| Compound | Symmetry | Case | Functional | Remark | Calculated band gap [eV] | measured |
|---|---|---|---|---|---|---|
| InGaSSe | - | 2D slab, +4.8% uniaxial strain in its plane, at right angles to a shortest lattice vector, other dimensions held | HSE06@PBE | - | 1.8 | - |
| Co3PdSi4 | R3 | +1.5% uniaxial strain along [0001], other dimensions held | r²SCAN | - | 0.0 | - |
| zinc-blende boron nitride | - | +2.4% uniaxial strain along [110] | GW (G0W0 from PBE) | - | 5.7 | unstrained BN (cubic, F-43m): band gap = 6.0 eV (uncertainty 0.5 eV, X-ray emission spectra) |
| ScTeCl | - | 2D slab, +2% biaxial strain in its plane | HSEsol | - | 1.9 | - |
| AlGa3Sb4 | P-43m, cubic | -2.4% uniaxial strain along [111] | PBE | doubtful: the gap is so narrow that the bands may be crossed or inverted | 0.1 | - |
| YScAlN3 | Imm2, orthorhombic | +2.4% uniaxial strain along [001] | LDA | - | 0.3 | - |
| PtPdNiSi | Pmc21, orthorhombic | - | PBE | - | 0.0 | - |
| W3MoTe8 | Pm, monoclinic | at 4 GPa | rSCAN | - | 0.0 | - |
| Si3GeO8 | Pmmm, orthorhombic | +1.5% uniaxial strain along [100] | PBE0@PBE | - | 6.7 | - |
| PbSrHf2O6 | P4/mmm, tetragonal | on the lattice of BaSrHf2O6 | HSE06@PBE | - | 4.5 | - |
| In3Li5O4 | P2 | - | HSE06 | - | 0.0 | - |
| Mo4STe7 | Cm | - | r²SCAN | - | 0.7 | - |